* InGaZnO4 glass, Tl atom occupying a Ga site (Tl_Ga), site average: DFT-HSE06 (remark: this method missed its lab check; a learned potential made the glass; often inside a band) ε<sub>vert</sub>(-1→-2) − E<sub>VBM</sub> 3.39 eV, vertical transition level (-1 → -2), depth below the conduction band minimum -0.66 eV
* a-Si<sub>40</sub>N<sub>40</sub>O<sub>20</sub>, electrons trapped by the film itself, average over sites: DFT-HSE06 (remark: this method missed its lab check in oxides; a learned potential made the glass; often inside a band) ε<sub>vert</sub>(-1→-2) − E<sub>VBM</sub> 5.33 eV, vertical transition level (-1 → -2), depth below the conduction band minimum -0.64 eV